Calculated properties

HfZrCrN3 (P3m1), on the lattice of HfZrTiN3 by DFT (PBE) -> net magnetization 0.38 μ_B/atom
Ti$_3$Co$_3$GeSi$_2$ (P$\bar{6}$, #174) by r2SCAN meta-GGA -> net magnetization 0.12 μ_B/atom
CdFeOS (R3m, #160) by DFT-LDA -> net magnetization 0.95 μ_B/atom
intermetallic Ni$_3$Pt (Pm$\bar{3}$m, #221), lattice parameters set to Ni$_3$Fe values by DFT (PBE) -> net magnetization 0.50 μ_B/atom [experimental value: unstrained Ni3Pt (Cu3Au type (L1_2), ordered, Pm-3m): saturation moment per atom 0.38 μB (annealed, ordered; extrapolated to 0 K)]
ZrTi2CrC4 (C2/m), +1% biaxial strain in the (001) plane by r2SCAN meta-GGA -> net magnetization 0.23 μ_B/atom
titanium vanadium oxide TiVO$_4$ (Pmc2$_1$, #26) by HSE06 hybrid DFT -> net magnetization 0.17 μ_B/atom
indium iron oxide InFeO$_3$ (Pm$\bar{3}$m, #221), lattice parameters set to LaFeO$_3$ values by PBE+U -> net magnetization 0.89 μ_B/atom
lithium iron nitride Li$_3$FeN$_2$ (Ibam, #72) by rSCAN -> net magnetization 0.38 μ_B/atom
RuCo3 (R-3m), -3% biaxial strain in the (0001) plane by DFT (PBE) -> net magnetization 1.01 μ_B/atom
intermetallic Sc$_2$V$_2$CoCu (P4/mmm, #123) by DFT (PBEsol) -> net magnetization 0.12 μ_B/atom
EuTe (Fm-3m) by DFT (PBE) -> net magnetization 3.50 μ_B/atom
intermetallic Fe$_3$Ni$_2$ (P4/mmm, #123), +2.4% (001) biaxial strain by DFT (PBE) -> net magnetization 1.85 μ_B/atom [experimental value: unstrained Fe0.6Ni0.4 (alloy, Fm-3m): saturation moment per atom 1.82 μB]
ZrReS$_2$Te$_2$ (P$\bar{6}$m2, #187) by PBE+D3(BJ) -> net magnetization 0.02 μ_B/atom
bismuth iron oxide BiFeO$_3$ (Pm$\bar{3}$m, #221) by DFT (PBE) -> net magnetization 0.54 μ_B/atom [experimental value: BiFeO3 (perovskite): saturation moment per atom 0.01 μB (in a saturating field, 5 K, weak ferromagnetism of canted antiferromagnet, epitaxial film, SQUID magnetometry)]
intermetallic MnNi (Amm2, #38) by DFT (PBEsol) -> net magnetization 0.00 μ_B/atom
chromium silicide Cr$_3$Si (Fm$\bar{3}$m, #225), +1% (110) biaxial strain by DFT (PBE) (remark: doubtful) -> net magnetization 0.48 μ_B/atom
fcc Ni by PW91 -> net magnetization 0.63 μ_B/atom [experimental value: saturation moment per atom 0.604 μB (fcc)]
Co3Ag3Sn2 (Pmm2) by DFT (PBEsol) -> net magnetization 0.50 μ_B/atom
cobalt zinc chromium oxide CoZn$_3$Cr$_8$O$_{16}$ (C222, #21) by r2SCAN meta-GGA -> net magnetization 0.11 μ_B/atom
lithium manganese cobalt oxide Li$_7$Mn$_4$CoO$_{12}$ (C2, #5) by DFT (PBEsol) (remark: not the ground state) -> net magnetization 0.57 μ_B/atom
cubic perovskite SrRuO$_3$ by DFT (PBE) (remark: not the ground state) -> net magnetization 0.42 μ_B/atom [experimental value: SrRuO3 (perovskite): saturation moment per atom 0.32 μB (approximate, ground state)]
intermetallic CrVBi$_2$ (P$\bar{3}$m1, #164), +1.6% (0001) biaxial strain by DFT (PBEsol) -> net magnetization 1.19 μ_B/atom
GdNi3B (Pm-3m) by DFT (PBEsol) -> net magnetization 1.45 μ_B/atom
rubidium magnesium vanadium fluoride RbMgVF$_6$ (Imma, #74) by PBE+U -> net magnetization 0.22 μ_B/atom
chromium niobium selenide CrNbSe$_4$, nanosheet, in-plane ε$_{xx}$ = ε$_{yy}$ = -1.2% by HSE06 hybrid DFT (remark: doubtful: the run may have ended in a false, metastable or unconverged electronic or spin state) -> net magnetization 0.48 μ_B/atom
FeCo3 (Cmmm) by revTPSS -> net magnetization 1.87 μ_B/atom
Co3Pt2Ni3 (P-4m2), +1.6% biaxial strain in the (001) plane, other dimensions held by DFT-LDA -> net magnetization 0.94 μ_B/atom
Li2NiW2O8 (P-1), -1% biaxial strain in the (010) plane by LDA+U -> net magnetization 0.15 μ_B/atom
TaMo$_3$S$_5$Se$_3$ (P3m1, #156), (0001) plane strained biaxially by +3%, remaining dimensions unchanged by HSE06 hybrid DFT -> net magnetization 0.00 μ_B/atom
intermetallic ScNi$_4$Zn$_8$ (I4/mmm, #139) by DFT (PBE) -> net magnetization 0.00 μ_B/atom
vanadium platinum sulfide VPtS$_4$ (P2/m, #10) by r2SCAN+D3(BJ) -> net magnetization 0.19 μ_B/atom
lanthanum cobalt platinum silicide LaCoPtSi$_2$ (I$\bar{4}$m2, #119) by DFT (PBE) -> net magnetization 0.20 μ_B/atom